DFT results

Compound	Symmetry	Case	Method	Volume [Å³/atom]
orthorhombic WPd$_2$	Immm, No. 71	+1% (001) biaxial strain	HSE06	15